Computed values

crystal & symmetry & system & method & remark & result \\
\hline
wurtzite GaN & P63mc & Os on Ga's site, charge 0, spin 1/2, about Cs symmetry, nucleus: Ga with 4 N at 1.92 to 1.95 Å, 3.36 Å from the atom with the most spin, mean of 2 alike & PBEsol on HSE06 geometries & - & e²qQ/h for ⁶⁹Ga -3.18 MHz; Voronoi atomic spin population ρ 0.020 electrons \\
monoclinic HfO$_2$ & - & Ca$_{Hf}$–V$_{O}$ pair, charge -2, on the O site with 3 Hf at 2.04 to 2.14 Å, atom: Hf with 6 O at 2.06 to 2.40 Å, 1.9 Å from the defect & PBEsol ΔSCF on r2SCAN geometries & such values missed their lab check, which had only other elements; the frozen core may make Hf's shifts 10 to 20% too large & Hf 4f core-electron binding energy shift (ΔCEBE) relative to the pristine lattice -0.87 eV \\